Computed values

We ran SCAN on Se on the Te site (SeTe) in maslovite (PtBiTe) (1 in 8) and found that its mean density of states in a window of roughly ±0.4 eV centred on EF is 0.437 states/eV per atom.